Calculations on neutral Se on the Te site (Se_Te) in monoclinic Hf₂Se₃Te (Pm) (24-atom cell, from the pure elements) with HSE06+D3(BJ) (remark: doubtful: it includes the strain energy of another functional's geometry) yield a formation energy of -0.75 eV. Calculations on tetragonal Ta₆WMo (I4/mmm) with DFT-HSE06 yield a density of states within about 0.4 eV of the Fermi level of 0.895 states/eV per atom. With optB88-vdW, we obtain for neutral Ru on the Yb site (Ru_Yb) in tetragonal YbRu₂P₂ (I4/mmm) (25-atom cell) a density of states within about 0.4 eV of the Fermi level of 0.409 states/eV per atom. Calculations on monoclinic La₂CoSi₂ (C2/m) with DFT-r2SCAN yield a mean distance from Si to its 2 nearest neighbours of 2.406 Å. With vdW-DF2, we obtain for rhombohedral NaLi₃Au₄Br₈ (R3̄m) (remark: doubtful: it includes the strain energy of another functional's geometry) a formation energy of -1.06 eV per atom. With DFT-r2SCAN, we obtain for a neutral H interstitial (Hᵢ) in monoclinic Ge₇Si₄C (Cm) (36-atom cell, from the pure elements) a formation energy of -0.63 eV. With PET-OMAD-S (machine-learned potential), we obtain for N substituting for C in Ta2CSeTe (P3m1) (1 in 7) (remark: doubtful: it includes the strain energy of another functional's geometry) a substitution energy of -0.68 eV. Calculations on a (11-20) film of LaAg₂Zn (about 11 Å thick (on the ordered crystal's own axes)) with DFT-PBEsol yield a density of states within about 0.2 eV of the Fermi level of 0.801 states/eV per atom. With DFT (LDA), we obtain for S substituting for O (4-fold site) in BaSiP2O8 (C2/m) (1 in 24) (remark: doubtful: it includes the strain energy of another functional's geometry) a substitution energy of 3.72 eV. With vdW-DF-C09, we obtain for tetragonal Ga₂GeTe (I4̄2d) a formation energy of -0.17 eV per atom. Calculations on trigonal Ti₂Co₂NiSi₄ (P3̄m1) with DFT-r2SCAN yield a volume of 13.7 Å³ per atom. Calculations on a sheet of trigonal CoSeS (P3m1) (2 layers) with r2SCAN+rVV10 yield a mean distance to the nearest neighbour of 2.264 Å, a height between the outermost atoms of 7.741 Å and a mean spacing of the layers of 5.200 Å. With DFT-r2SCAN, we obtain for the (001) face of tetragonal CaMg₄Au₂ (P4₂/mnm) (11.1 Å film) (remark: doubtful) a density of states within about 0.2 eV of the Fermi level of 0.437 states/eV per atom. With DFT-HSE06, we obtain for the (101) face of tetragonal EuFe₂Si₂ (I4/mmm) (3.6 Å film) a theoretical band gap of 0.00 eV. Calculations on the (100) face of tetragonal ScCoC₂ (P4/nmm) (15.0 Å film) with MS-B86bl (remark: doubtful: it includes the strain energy of another functional's geometry) yield a surface energy of 2.24 J/m². Calculations on Al on the Ga site (Al_Ga) (site 2 of 2) in rhombohedral In₅Ga₂P₇ (R3m) (1 in 6) with DFT-r2SCAN yield a lattice constant a of 4.085 Å, a lattice constant c of 70.28 Å, a mean distance from the doped site to its 4 nearest neighbours of 2.436 Å and a change in volume per atom of 0.009 %. Calculations on tetragonal Bi₂O₂Te (I4/mmm) with r2SCAN+D3(BJ)+SOC yield a theoretical gap between filled and empty levels of 0.000 eV. With DFT-r2SCAN, we obtain for the (010) face of orthorhombic HfZrVN₃ (Imm2) (8.9 Å film) a net magnetic moment of 0.37 μB per atom. Calculations on the (100) face of orthorhombic Mg₂CdSe₂Te (Cmc2₁) (19.6 Å film) with DFT-HSE06 yield a theoretical band gap of 3.00 eV. With DFT-HSE06, we obtain for a (0001) film of Ni₂Sn₃ (about 11 Å thick, with Au for the outermost Ni) a theoretical band gap of 0.00 eV. With DFT-r2SCAN, we obtain for tetragonal Mg₄RhAg₃ (P4/mmm) a density of states within about 0.4 eV of the Fermi level of 0.285 states/eV per atom. With DFT (LDA), we obtain for the (010) surface of Pb3CdSSe3 (Cm) (8.4 Å film) an electron affinity of 3.67 eV. Calculations on Ta3NbAu2 (Fmm2) with DFT-r2SCAN yield a density of 15.64 g/cm³, a mean distance to the nearest neighbour of 2.678 Å, a lattice constant a of 5.156 Å, a lattice constant b of 9.211 Å, a lattice constant c of 9.207 Å and a mean distance from Nb to its 5 nearest neighbours of 2.786 Å. Calculations on the (110) face of tetragonal HfPdCu (I4mm) (9.5 Å film) with r2SCAN+SOC yield a work function of 4.34 eV.